Calculated properties

Calculations on interstitial P in Co [Fm-3m] (ferromagnetic, another low site, P next to 6 Co, host Co displaced off the lattice sites, 1.32 Å from the nearest ideal Co site) with RPBE yield a lowest of the three local vibrational mode energies of P (host atoms fixed) of 48 meV, a second-lowest of the three local vibrational mode energies of P (host atoms fixed) of 48 meV and a ħω_max of the three P modes (fixed host) of 51 meV.